DFT results

formula & space group & theory & remark & result & experiment \\
\hline
AlFe3Mn4 & Immm, orthorhombic & r²SCAN & - & shear modulus 70.6 GPa; Young's modulus 175 GPa; Poisson ratio 0.24; density 6.75 g/cm³; hydrostatic bulk modulus 111 GPa; universal anisotropy index 2.9 & - \\
monoclinic lead(II) chromate & - & r²SCAN & - & elastic constant (C11) 110 GPa; elastic constant (C12) 20.4 GPa; elastic constant (C13) 30.8 GPa; elastic constant (C22) 86.7 GPa; elastic constant (C23) 34.4 GPa; elastic constant (C33) 69.5 GPa & - \\
FeTi5Sb3 & P63/mcm, hexagonal & r²SCAN & - & elastic constant (C11) 198 GPa; elastic constant (C12) 119 GPa; elastic constant (C13) 54.6 GPa; elastic constant (C33) 241 GPa; elastic constant (C44) 62.3 GPa & - \\
ZrNbCu2Si4 & P4mm & r²SCAN & - & permittivity at 633 nm (ε1) 4.3; permittivity at 633 nm (ε2) 31 & - \\
NiAl2Cl8 & C2/c & r2SCAN+U+rVV10 & - & elastic constant (C44) 8.2 GPa; elastic constant (C55) 14.2 GPa; elastic constant (C66) 7.7 GPa; elastic constant (C15) -9.3 GPa; elastic constant (C25) -0.5 GPa; elastic constant (C35) -7.3 GPa & - \\
Ni5SrGe3 & Cmcm, orthorhombic & r²SCAN & - & nearest neighbours (Ni–Ge) 2.29 Å; nearest neighbours (Sr–Ge) 3.17 Å & - \\
SnInCuSe4 & I-4, tetragonal & HSE06 & - & theoretical least direct gap 1.26 eV; theoretical band gap with spin-orbit coupling 1.16 eV; theoretical least direct gap with spin-orbit coupling 1.16 eV & SnInCuSe4 (tetragonal): band gap 0.71 eV \\
LiInGaI3 & P21/m & r2SCAN+rVV10 & - & nearest neighbours (Li–I) 2.75 Å; nearest neighbours (Ga–I) 3.13 Å; nearest neighbours (In–I) 3.35 Å & - \\
AgCdFeF6 & P42nm & r2SCAN+U & - & electrons per atom (filled shells, F 2p) 5.7; band centre from the valence band top (filled shells, F 2p) -4.17 eV & - \\
IrZrBa2O6 & Fm-3m, cubic & r²SCAN & metallic, and in good metals electrons carry most of the heat & bulk over shear modulus 2.03; longitudinal sound speed 6.14 km/s; transverse sound speed 3.35 km/s; mean sound speed 3.73 km/s; Debye temperature 463 K; minimum lattice thermal conductivity 1.2 W/(m K) & - \\
Ni4GdP2 & P42/mnm, tetragonal & r²SCAN & - & nearest neighbours (Ni–P) 2.30 Å; nearest neighbours (Gd–P) 2.80 Å & - \\
Al3PtY & P21/m, monoclinic & r²SCAN & - & nearest neighbours (Pt–Al) 2.47 Å; nearest neighbours (Y–Al) 3.09 Å & - \\